First-principles data

Crystal	Space group	System	Functional	Remark	Result
SrNb2O6	P63/mcm	-	DD-r²SCANH with spin-orbit coupling	-	bandgap difference (lowest direct − fundamental, DD-r2SCANH) 0.04 eV
Rb3RhH4	I4/mmm	-	DFT-r2SCAN	-	magnetic moment per atom 0.00 μ_B/atom
MnNi6BeTe	Amm2	-	r²SCAN+rVV10	the magnetic order is undecided	magnetic moment per atom 0.69 μ_B/atom
LiVTc2O6	R3	-	DFT-r2SCAN	-	magnetic moment per atom 0.20 μ_B/atom
LaBSe3	Pna21	-	DFT-PBE	-	magnetic moment per atom 0.00 μ_B/atom
Tl2FeVS4	P4222	-	DFT-HSE06	-	V/N 25.6 A^3/atom
Ca2Be2AsP3	Pm	-	DFT-r2SCAN	-	magnetic moment per atom 0.00 μ_B/atom
CaBiO2Cl	P21/m	-	r²SCAN+rVV10	-	calculated min. direct gap 4.27 eV
LiSi2BO6	P1	-	DFT-r2SCAN	-	magnetic moment per atom 0.00 μ_B/atom
Ba2FeSnO6	I4mm	-	DFT-r2SCAN	-	formation enthalpy -2.31 eV per atom
La3Pd3Bi4	I-43d	-	DFT-PBE	-	formation enthalpy -0.87 eV per atom
MgBe4TeSe4	P21	compare: mixture	RPBE	-	volume calculated with the RPBE functional 20.65 A^3/atom; formation energy computed using the RPBE functional -0.727 eV per atom
NiBeB	Pnma	-	DFT-r2SCAN	-	calculated VBM–CBM gap 0.00 eV
K3As7	P-3	-	r²SCAN+rVV10	-	magnetic moment per atom 0.00 μ_B/atom
Si3O4F4	I4/mcm	-	DFT-r2SCAN	-	V/N 16.2 A^3/atom
AgHgI3	Cc	non-spin-polarized	r²SCAN+rVV10	-	V/N 37.3 A^3/atom